First-principles data

Y3LuC3 (Cc) | r2SCAN | mean bond length between the Y site and its 3 nearest neighbours: 2.430 angstrom